Calculated properties

Mg6 cluster adsorbed on monolayer MoSe$_{2}$, lowest heaped or upright form / r2SCAN+rVV10 / smallest Mg-Mg separation within the cluster: 2.87 Å / distance to the nearest surface Se atom: 2.75 Å / cluster net spin magnetic moment from Hirshfeld analysis: 0.0 Bohr magnetons / adhesion energy relative to the free cluster frozen in its supported geometry (positive = bound): 2.80 eV
Mg_5 on Ru(0001) with every fcc hollow filled by H, lowest flat-lying form / r2SCAN+rVV10 / smallest Mg-Mg separation within the cluster: 2.95 Å / distance to the nearest surface H atom: 2.00 Å / Q$_{Bader}$ of the cluster: 4.87 e / cluster net spin magnetic moment from Hirshfeld analysis: 0.0 Bohr magnetons / adhesion energy relative to the free cluster frozen in its supported geometry (positive = bound): 7.86 eV